compound; symmetry; functional; result
RbKNaH3; P21/m; r2SCAN+SOC; "spin splitting of the valence band 0.00 meV; spin-splitting parameter α of the valence band 0.00 eV Å; spin-splitting energy ΔE (CB) 0.00 meV; spin-splitting coefficient α for conduction electrons 0.00 eV Å"
AlVO4; Pnc2; DFT (r2SCAN); "elastic stiffness C44 41.8 GPa; elastic stiffness C55 115 GPa; elastic stiffness C66 149 GPa"
α-MgPd3; -; DFT (r2SCAN); "elastic stiffness C11 170 GPa; elastic stiffness C12 135 GPa; elastic stiffness C13 128 GPa; elastic stiffness C33 171 GPa; elastic stiffness C44 74.0 GPa; elastic stiffness C66 69.1 GPa"
RhPtGe2; Pmn21; DFT (r2SCAN); "plasma energy 3.84 eV; root-mean-square Fermi velocity 7.94 ×10⁵ m/s; ρ0 × λ 26.9 ×10⁻¹⁶ Ω m²; lowest plasma frequency ωp 2.72 eV; plasma frequency along the direction where it is highest 5.24 eV; ρ0λ along the best axis 14.7 ×10⁻¹⁶ Ω m²"
EuPtAl2Ge; No. 107; DFT (r2SCAN); "number of electrons in occupied 3p states per Al atom 2.0; centre of gravity of the occupied Al 3p states with respect to the Fermi energy -3.91 eV; number of electrons in occupied 4s states per Ge atom 1.3; centre of gravity of the occupied Ge 4s states with respect to the Fermi energy -8.83 eV; number of electrons in occupied 4p states per Ge atom 3.0; centre of gravity of the occupied Ge 4p states with respect to the Fermi energy -3.04 eV"
Sc4PSe3; No. 65; DFT (r2SCAN); bulk modulus K 89 GPa
TlIn5Br6; No. 12; r2SCAN+rVV10; energy offset between the first and second valence bands 0.68 eV
Y3RhPt2Zn3; P-62m; DFT (r2SCAN); bulk modulus K 109 GPa
CaLa2IrO6; No. 14; DFT (r2SCAN); "number of electrons in occupied 2p states per O atom 4.9; O 2p-band center vs. VBM (occupied states) -3.67 eV"
RbAgPtBr6; P312; r2SCAN+rVV10; cell volume per atom 34.0 Å^3/atom
BaCaCuGe3; No. 69; DFT (r2SCAN); "Ca quadrupolar coupling magnitude 0.497 MHz; highest Ca NQR frequency 0.104 MHz; zz component of the Cu electric-field-gradient tensor in its principal axis system 4.84 ×10²¹ V/m²; (Vxx − Vyy)/Vzz at the Cu site 0.01; Cu quadrupolar coupling magnitude 25.7 MHz; highest Cu NQR frequency 12.9 MHz"
PaPuP2; No. 166; DFT (r2SCAN); "number of electrons in occupied 6d states per Pa atom 3.0; number of electrons in occupied 5f states per Pa atom 1.6; centre of gravity of the occupied Pa 5f states with respect to the Fermi energy -1.41 eV; number of electrons in occupied 6d states per Pu atom 2.4; number of electrons in occupied 5f states per Pu atom 5.3; centre of gravity of the occupied Pu 5f states with respect to the Fermi energy -1.17 eV"
TlSO3F; No. 62; DFT (r2SCAN); formation energy -1.57 eV atom⁻¹
Zr4IrPd; No. 65; DFT (r2SCAN); "unscreened intraband plasma energy 4.01 eV; lowest bare plasma energy over all polarisations 3.88 eV; lowest plasmon frequency 13.14 eV; −Re(ε)/Im(ε) at a wavelength of 633 nm 0.15; αs (opaque sample) 38 %; luminous transmittance of a 10 nm thick film 19 %"
Rh4Zn2GaSi; No. 123; DFT (r2SCAN); "average Bader volume of Rh 15.8 Å³; average Bader volume of Zn 9.8 Å³; average Bader volume of Ga 10.9 Å³; average Bader volume of Si 10.6 Å³"
ScNpMoO6; No. 102; r2SCAN+U; "minimum neptunium–oxygen bond distance d_min 2.08 Å; minimum scandium–oxygen bond distance d_min 2.09 Å; minimum molybdenum–oxygen bond distance d_min 2.10 Å"